## InFe₆Sc₁₂ in Im3̄
DFT (r2SCAN) results
smallest iron–iron separation d_min: 2.14 Å
minimum Sc–Fe interatomic distance: 2.55 Å
minimum Sc–In interatomic distance: 3.20 Å

## BaMg2Sn2 in I4/mmm
DFT (r2SCAN) results
minimum Mg–Sn interatomic distance: 2.93 Å
smallest tin–tin separation d_min: 2.93 Å
minimum Ba–Sn interatomic distance: 3.76 Å

## UIrPt4 in F-43m
DFT (r2SCAN) results
smallest platinum–platinum separation d_min: 2.62 Å
minimum Ir–Pt interatomic distance: 3.08 Å
minimum U–Pt interatomic distance: 3.09 Å

## OsKOBr₄ in C2/m
r2SCAN+rVV10 results
minimum Os–O interatomic distance: 1.88 Å
minimum Os–Br interatomic distance: 2.49 Å
minimum K–Br interatomic distance: 3.25 Å

## NpTl₂CsI₈ in P1̄
r2SCAN+U results
minimum Np–I interatomic distance: 2.98 Å
smallest iodine–iodine separation d_min: 3.32 Å
minimum Tl–I interatomic distance: 3.42 Å
minimum Cs–I interatomic distance: 4.03 Å

## MoTiLiO₄ in Cmcm
r2SCAN+U results
minimum Ti–O interatomic distance: 1.78 Å
minimum Li–O interatomic distance: 1.90 Å
minimum Mo–O interatomic distance: 2.10 Å

## PaTlCl₆ in R3̄
r2SCAN+rVV10 results
minimum Pa–Cl interatomic distance: 2.55 Å
minimum Tl–Cl interatomic distance: 3.18 Å

## CuSc in Pnma
DFT (r2SCAN) results
smallest copper–copper separation d_min: 2.61 Å
minimum Sc–Cu interatomic distance: 2.65 Å

## TlBa3Br7 in Cmcm
r2SCAN+rVV10 results
minimum Ba–Br interatomic distance: 3.16 Å
minimum Tl–Br interatomic distance: 3.17 Å

## SnHgTl₂Br₄ in C2/m
r2SCAN+rVV10 results
minimum Sn–Br interatomic distance: 2.94 Å
minimum Tl–Br interatomic distance: 3.19 Å
minimum Tl–Hg interatomic distance: 3.35 Å

## FeCs₅O₄ in P2₁/c
r2SCAN+U+rVV10 results
minimum Fe–O interatomic distance: 1.90 Å
minimum Cs–O interatomic distance: 2.71 Å

## Ga₃Fe₄Ti₂ in P3̄m1
DFT (r2SCAN) results
smallest iron–iron separation d_min: 2.40 Å
minimum Fe–Ga interatomic distance: 2.45 Å
minimum Ti–Fe interatomic distance: 2.45 Å

## V₅O₁₂ in P2₁/c
r2SCAN+U results
minimum V–O interatomic distance: 1.63 Å

## AgRhP₂O₈ in P1̄
DFT (r2SCAN) results
minimum P–O interatomic distance: 1.50 Å
minimum Rh–O interatomic distance: 1.95 Å
minimum Ag–O interatomic distance: 2.10 Å

## C₁₅H₂₀BrNO₃ in P2₁
r2SCAN+rVV10 results
minimum C–H interatomic distance: 1.08 Å
minimum C–O interatomic distance: 1.24 Å
minimum C–N interatomic distance: 1.36 Å
smallest carbon–carbon separation d_min: 1.39 Å
minimum C–Br interatomic distance: 1.90 Å

## Ag₃Ni₂La₄ in P2/m
DFT (r2SCAN) results
smallest nickel–nickel separation d_min: 2.50 Å
minimum La–Ni interatomic distance: 2.78 Å
minimum Ni–Ag interatomic distance: 2.88 Å
smallest silver–silver separation d_min: 3.03 Å

## Pd₆La₂Si in P3̄m1
DFT (r2SCAN) results
minimum Pd–Si interatomic distance: 2.44 Å
minimum La–Pd interatomic distance: 2.96 Å

## MoNpLi₂O₆ in R3
DFT (r2SCAN) results
minimum Mo–O interatomic distance: 1.86 Å
minimum Li–O interatomic distance: 1.95 Å
minimum Np–O interatomic distance: 2.16 Å

## Au₄Y₅La in P4/mmm
DFT (r2SCAN) results
minimum Y–Au interatomic distance: 3.04 Å
smallest lanthanum–lanthanum separation d_min: 3.59 Å

## RbK2RuO4 in I-4
DFT (r2SCAN) results
minimum Ru–O interatomic distance: 1.82 Å
minimum K–O interatomic distance: 2.59 Å
minimum Rb–O interatomic distance: 2.74 Å

## CaCuGe3 in P2/m
DFT (r2SCAN) results
minimum Cu–Ge interatomic distance: 2.36 Å
smallest germanium–germanium separation d_min: 2.46 Å
minimum Ca–Ge interatomic distance: 3.07 Å

## W₂SiP in P4mm
DFT (r2SCAN) results
minimum W–P interatomic distance: 2.50 Å
minimum W–Si interatomic distance: 2.51 Å

## Co₃Ni₂CuS₈ in R3m
DFT (r2SCAN) results
minimum Ni–S interatomic distance: 2.18 Å
minimum Cu–S interatomic distance: 2.22 Å
minimum Co–S interatomic distance: 2.23 Å

## SnPtPr in Pnma
DFT (r2SCAN) results
minimum Pt–Sn interatomic distance: 2.73 Å
minimum Pr–Pt interatomic distance: 3.12 Å

## Mo₂Ta₆Ti in C2/m
DFT (r2SCAN) results
minimum Ta–Mo interatomic distance: 2.73 Å
minimum Ti–Mo interatomic distance: 2.82 Å

## TmB₂C₂ in P4/mbm
DFT (r2SCAN) results
minimum B–C interatomic distance: 1.51 Å
minimum Tm–C interatomic distance: 2.64 Å

## CrTi₂B₂ in P4/mbm
DFT (r2SCAN) results
smallest boron–boron separation d_min: 1.80 Å
minimum Ti–B interatomic distance: 2.34 Å
minimum Cr–B interatomic distance: 2.37 Å

## Au₂HfMg in Fm3̄m
DFT (r2SCAN) results
minimum Hf–Au interatomic distance: 2.88 Å
minimum Mg–Au interatomic distance: 2.88 Å

## Ba6PtO5 in C2/m
DFT (r2SCAN) results
minimum Ba–O interatomic distance: 2.62 Å
minimum Ba–Pt interatomic distance: 3.03 Å

## ordered K₀.₇₅Na₀.₂₅Si in P2₁/c
DFT (r2SCAN) results
smallest silicon–silicon separation d_min: 2.38 Å
minimum Na–Si interatomic distance: 3.00 Å
minimum K–Si interatomic distance: 3.33 Å

## GaAuPdSc in F4̄3m
DFT (r2SCAN) results
minimum Pd–Ga interatomic distance: 2.79 Å
minimum Sc–Au interatomic distance: 2.79 Å
minimum Sc–Pd interatomic distance: 2.79 Å

## Ni3Cu2Ge in Cmmm
DFT (r2SCAN) results
minimum Ni–Ge interatomic distance: 2.44 Å
minimum Ni–Cu interatomic distance: 2.46 Å